GGA-PBEsol predicts that W at the coincidence interface of Ir(111) with Ta-terminated WC-type TaN(0001) (one solute atom per 1.02 nm², matched at 16:13 surface cells, rotated by 13.9°, TaN strained by 2.7% and 2.7%) (remark: the same calculation in r2SCAN missed its lab check; an idealized interface, with no sites tried inside the TaN; the conductor would break within itself first) has a solute-induced change in the work of separation per solute atom in the Rice-Wang model, solute on the TaN side after fracture (negative = embrittling) of 2.82 eV. RPBE gives Pb at the Σ3 (111)[1-10] symmetric tilt grain boundary in fcc Cu (one solute atom per 0.66 nm²) (remark: only its sign in r2SCAN was checked against measurements) a change in ideal work of separation per segregant atom, Rice-Wang thermodynamic model, segregant at its most favourable site on either fracture surface (negative if embrittling) of -2.05 eV. RPBE predicts that W-site Al at the commensurate WSi$_2$(110)/TaN(0001) heterointerface, with tetragonal WSi$_2$ and Ta-terminated TaN of WC type (one solute atom per 0.71 nm², matched at 4:9 surface cells, rotated by 0.2°, TaN strained by 3.1% and 2.3%) (remark: the same calculation in r2SCAN missed its lab check; an idealized interface, with no sites tried inside the TaN; the conductor would break within itself first) has a solute-induced change in the work of separation per solute atom in the Rice-Wang model, solute on the WSi$_2$ side after fracture (negative = embrittling) of -1.15 eV. r2SCAN meta-GGA predicts that W(P) Σ3 (112)/[1-10] symmetric tilt grain boundary, bcc W host with P at the boundary (one solute atom per 0.74 nm²) (remark: only its sign was checked against measurements) has a Rice-Wang embrittlement energy per solute atom, signed negative for embrittlers and positive for cohesion enhancers, solute not redistributed after cleavage of -2.89 eV and a Δ(2γ_int), solute left at its as-cleaved site of -0.63 J m-2. GGA-PBEsol gives Se at the bcc Mo Σ9 (114)[1-10] symmetric tilt GB (one solute atom per 0.84 nm²) (remark: only its sign in r2SCAN was checked against measurements) a change in ideal work of separation per segregant atom, Rice-Wang thermodynamic model, segregant at its most favourable site on either fracture surface (negative if embrittling) of -2.62 eV. RPBE gives O segregated at the Σ5 (310)[001] symmetric tilt grain boundary in fcc Au (one solute atom per 0.54 nm²) (remark: only its sign in r2SCAN was checked against measurements; may depend strongly on the coverage) a change in ideal work of separation per segregant atom, Rice-Wang thermodynamic model, segregant at its most favourable site on either fracture surface (negative if embrittling) of -0.84 eV. GGA-PBEsol gives Te-segregated Cu(111)/Ru(0001) coincidence interface (one solute atom per 0.72 nm², matched at 13:12 surface cells, rotated by 16.1°, Ru strained by -2.7% and -2.7%) (remark: the same calculation in r2SCAN missed its lab check; an idealized interface, with no sites tried inside the Ru; the conductor would break within itself first) a Rice-Wang embrittlement energy per solute atom, signed negative for embrittlers and positive for cohesion enhancers, solute ending up on the Ru fracture surface of -2.93 eV. GGA-PBEsol predicts that an As atom replacing Si at the coincident-lattice interface between tetragonal MoSi$_2$(110) and the (0001) face of Ru (one solute atom per 1.24 nm², matched at 7:19 surface cells, rotated by 4.2°, Ru strained by 1.6% and 1.3%) (remark: the same calculation in r2SCAN missed its lab check; an idealized interface, with no sites tried inside the Ru; the conductor would break within itself first) has a Rice-Wang embrittlement energy per solute atom, signed negative for embrittlers and positive for cohesion enhancers, solute ending up on the Ru fracture surface of -1.04 eV. r2SCAN meta-GGA predicts that Ru substituting for Cu at the coincidence interface of Al-terminated θ-CuAl$_2$(001) with TiN(001) (one solute atom per 0.72 nm², matched at 1:4 surface cells, rotated by 0°, TiN strained by 0.3% and 0.3%) (remark: this method missed its lab check; an idealized interface, with no sites tried inside the TiN) has a solute-induced change in the work of separation per solute atom in the Rice-Wang model, solute on the CuAl$_2$ side after fracture (negative = embrittling) of 0.62 eV and an areal change in work of separation caused by the solute (negative if embrittling), solute on the CuAl$_2$ fracture surface of 0.14 J m-2. r2SCAN meta-GGA gives Mo at the Σ5 (001) twist grain boundary in fcc Ir (one solute atom per 0.74 nm²) (remark: only its sign was checked against measurements) a change in ideal work of separation per segregant atom, Rice-Wang thermodynamic model, segregant at its most favourable site on either fracture surface (negative if embrittling) of -0.13 eV and a Δ(2γ_int), solute at its most stable site on either fracture surface of -0.03 J m-2. RPBE predicts that Zn at the Mo/TiN coincidence phase boundary, (110) plane of Mo against the N-terminated (111) plane of TiN (one solute atom per 0.98 nm², matched at 14:13 surface cells, rotated by 0.8°, TiN strained by 0.2% and -2.7%) (remark: the same calculation in r2SCAN missed its lab check; an idealized interface, with no sites tried inside the TiN; the fracture surfaces are metastable) has a solute-induced change in the work of separation per solute atom in the Rice-Wang model, solute on the TiN side after fracture (negative = embrittling) of -0.93 eV. r2SCAN meta-GGA gives interstitial O at the (10-11) twin boundary in WC-type TaN (one solute atom per 0.90 nm²) (remark: not checked against measurements) a change in ideal work of separation per segregant atom, Rice-Wang thermodynamic model, segregant at its most favourable site on either fracture surface (negative if embrittling) of -2.62 eV, a Δ(2γ_int), solute at its most stable site on either fracture surface of -0.46 J m-2 and an energy to transfer the solute from an interstitial site in bulk TaN to its most stable site on either fracture surface of -5.85 eV. r2SCAN meta-GGA predicts that interstitial N at the coincidence interface of B20 CoSi(001) with bcc Ta(110) (one solute atom per 1.15 nm², matched at 6:15 surface cells, rotated by 1°, Ta strained by 2.7% and -3.2%) (remark: this method missed its lab check; an idealized interface, with no sites tried inside the Ta; r2SCAN probably overstates its magnetism; the host has moments that may be an artifact; the interface was relaxed in a higher electronic state; the conductor would break within itself first) has a Rice-Wang embrittlement energy per solute atom, signed negative for embrittlers and positive for cohesion enhancers, solute ending up on the Ta fracture surface of -0.97 eV and a change in work of separation per unit area (solute on the Ta fracture surface) of -0.13 J m-2. GGA-PBEsol predicts that Si-site Cl at the commensurate MoSi$_2$(110)/TaN(0001) heterointerface, with tetragonal MoSi$_2$ and N-terminated TaN of WC type (one solute atom per 0.71 nm², matched at 4:9 surface cells, rotated by 0.1°, TaN strained by 2.8% and 2.5%) (remark: the same calculation in r2SCAN missed its lab check; an idealized interface, with no sites tried inside the TaN; the fracture surfaces are metastable) has a solute-induced change in the work of separation per solute atom in the Rice-Wang model, solute on the TaN side after fracture (negative = embrittling) of -2.25 eV. RPBE predicts that B in place of Si at the CSL interface of tetragonal MoSi$_2$(110) with body-centered cubic Ta(110) (one solute atom per 1.06 nm², matched at 3:7 surface cells, rotated by 24.7°, Ta strained by 1.4% and -3.1%) (remark: the same calculation in r2SCAN missed its lab check; an idealized interface, with no sites tried inside the Ta; the conductor would break within itself first) has a solute-induced change in the work of separation per solute atom in the Rice-Wang model, solute on the MoSi$_2$ side after fracture (negative = embrittling) of -0.12 eV. r2SCAN meta-GGA predicts that Al at the coincidence interface of Ir(111) with Al-terminated α-Al2O3(0001) (one solute atom per 0.77 nm², matched at 3:1 surface cells, rotated by 30°, Al2O3 strained by -1.1% and -1.1%) (remark: this method missed its lab check; an idealized interface, with no sites tried inside the Al2O3; the cell's two interfaces act on each other across the thin layer) has a Rice-Wang embrittlement energy per solute atom, signed negative for embrittlers and positive for cohesion enhancers, solute ending up on the Ir fracture surface of 0.55 eV and a change in work of separation per unit area (solute on the Ir fracture surface) of 0.11 J m-2. RPBE gives W substituting for Ni at the coincidence interface of NiAl(110) with Ru(0001) (one solute atom per 0.93 nm², matched at 8:15 surface cells, rotated by 30°, Ru strained by -0.2% and -2.2%) (remark: the same calculation in r2SCAN missed its lab check; an idealized interface, with no sites tried inside the Ru; the conductor would break within itself first) a solute-induced change in the work of separation per solute atom in the Rice-Wang model, solute on the NiAl side after fracture (negative = embrittling) of 0.85 eV. r2SCAN meta-GGA gives interstitial O at the coincidence interface of C54 TiSi2(001) with bcc Ta(110) (one solute atom per 1.18 nm², matched at 6:15 surface cells, rotated by 10.7°, Ta strained by 1.6% and 0.2%, with a the shortest axis and c the longest) (remark: this method missed its lab check; an idealized interface, with no sites tried inside the Ta; the conductor would break within itself first) a Rice-Wang embrittlement energy per solute atom, signed negative for embrittlers and positive for cohesion enhancers, solute ending up on the Ta fracture surface of -1.36 eV and a change in work of separation per unit area (solute on the Ta fracture surface) of -0.18 J m-2. GGA-PBEsol gives Na at the Cu/TiN coincidence phase boundary with (111) planes facing each other and N-terminated TiN (one solute atom per 0.66 nm², matched at 4:3 surface cells, rotated by 30°, TiN strained by -2.4% and -2.4%) (remark: the same calculation in r2SCAN missed its lab check; an idealized interface, with no sites tried inside the TiN; the two sides sheared, so it depends on the coverage) a solute-induced change in the work of separation per solute atom in the Rice-Wang model, solute on the TiN side after fracture (negative = embrittling) of -3.49 eV. GGA-PBEsol predicts that Ru-for-Ti substitutional defect at the coincidence heterointerface between C54 TiSi$_2$(001) and Ta-terminated WC-type TaN(0001) (one solute atom per 1.38 nm², matched at 7:19 surface cells, rotated by 4.2°, TaN strained by -1.2% and -1.8%, with a the shortest axis and c the longest) (remark: the same calculation in r2SCAN missed its lab check; an idealized interface, with no sites tried inside the TaN; the conductor would break within itself first) has a solute-induced change in the work of separation per solute atom in the Rice-Wang model, solute on the TiSi$_2$ side after fracture (negative = embrittling) of -0.09 eV. RPBE gives Re segregant at the coincidence interface between Cu(111) and β-Si$_3$N$_4$(0001) (one solute atom per 0.50 nm², matched at 9:1 surface cells, rotated by 0°, Si3N4 strained by -0.3% and -0.3%) (remark: the same calculation in r2SCAN missed its lab check; an idealized interface, with no sites tried inside the Si3N4; the fracture surfaces are metastable; the conductor would break within itself first; holds only for this coverage, as the guest rebuilds the face; includes a transfer of charge that parted faces wouldn't have) a solute-induced change in the work of separation per solute atom in the Rice-Wang model, solute on the Si$_3$N$_4$ side after fracture (negative = embrittling) of -0.05 eV. r2SCAN meta-GGA predicts that Ta at the coincidence-lattice interface between Rh(111) and Si-terminated 3C-SiC(111) (one solute atom per 0.75 nm², matched at 4:3 surface cells, rotated by 30°, SiC strained by 0.7% and 0.7%) (remark: this method missed its lab check; an idealized interface, with no sites tried inside the SiC; the conductor would break within itself first) has a Rice-Wang embrittlement energy per solute atom, signed negative for embrittlers and positive for cohesion enhancers, solute ending up on the Rh fracture surface of -0.31 eV and a change in work of separation per unit area (solute on the Rh fracture surface) of -0.07 J m-2. RPBE predicts that an atom of silicon replacing aluminum at the coincidence interface joining the (110) face of RuAl to the (0001) face of titanium (one solute atom per 1.26 nm², matched at 10:18 surface cells, rotated by 5.3°, Ti strained by -2.2% and -4.2%) (remark: the same calculation in r2SCAN missed its lab check; an idealized interface, with no sites tried inside the Ti; a lower structure may exist; a lower, rearranged form isn't counted; the conductor would break within itself first) has a solute-induced change in the work of separation per solute atom in the Rice-Wang model, solute on the RuAl side after fracture (negative = embrittling) of -0.09 eV. r2SCAN meta-GGA gives In in the symmetric tilt Σ3(112)/[1-10] GB of fcc Rh (one solute atom per 0.71 nm²) (remark: only its sign was checked against measurements) a change in ideal work of separation per segregant atom, Rice-Wang thermodynamic model, segregant at its most favourable site on either fracture surface (negative if embrittling) of -1.21 eV and a Δ(2γ_int), solute at its most stable site on either fracture surface of -0.27 J m-2.